DFT results

vdW-DF2 run on chalcopyrite CuGaTe2 (space group I-42d), Mn substituting for Ga, 1 in 10 (remark: doubtful: it includes the strain energy of another functional's geometry) finished: energy of substitution = 0.4 eV
HSE run on FeAl5 (space group I4/mcm), In_Al (2-fold site), substituted fraction x = 1/40 finished: energy of substitution = 1.0 eV
vdW-DF2 run on Hf3Ta2S3Se7 (space group P3m1), As_S (site 2 of 3), substituted fraction x = 1/9 (remark: doubtful: it includes the strain energy of another functional's geometry) finished: energy of substitution = 2.7 eV
r²SCAN run on CsYIn2Cl6 (space group R3), Zn_In (site 2 of 2), substituted fraction x = 1/6 (remark: doubtful: it includes the strain energy of another functional's geometry) finished: energy of substitution = 1.3 eV
r2SCAN+D3(BJ) run on 4H-NbSe2, Sn_Nb (site 1 of 3), substituted fraction x = 1/16 (remark: doubtful: the cells may differ in a second way, such as a distortion that only some of them made, so their differences needn't come from the stated change) finished: energy of substitution = 3.5 eV
PET-OMAD-S (machine-learned potential) run on ordered In0.5Ga0.5As (space group I-42m), Sn_In (site 1 of 2), substituted fraction x = 1/8 finished: energy of substitution = 0.4 eV
r2SCAN+D3(BJ) run on Sc2S2Se (space group Immm), Y substituting for Sc, 1 in 18 finished: energy of substitution = -0.4 eV
OFR2 run on Fe2Al3Si (space group Fd-3m), Ge_Al, substituted fraction x = 1/12 finished: energy of substitution = 0.9 eV
r²SCAN run on Ti4SiC2S (space group P-6m2), B_C, substituted fraction x = 1/8 finished: energy of substitution = 1.0 eV
MACE-MPA-0+D3(BJ) (machine-learned potential) run on BaLa2ZnO5 (space group I4/mcm), Cd substituting for Zn, 1 in 4 finished: energy of substitution = 1.6 eV
SG4 run on Cu4InSb (space group F-43m), Cd_Sb, substituted fraction x = 1/4 (remark: doubtful) finished: energy of substitution = -0.4 eV
GGA-PBEsol run on SrPt4Ge12 (space group Im-3), Al_Ge, substituted fraction x = 1/24 finished: energy of substitution = 0.1 eV